Calculated properties

Calculations on CoAg<sub>2</sub>Al<sub>2</sub> [Fmmm] with DFT (PBEsol) yield a total magnetic moment per atom of 0.33 μ_B/atom.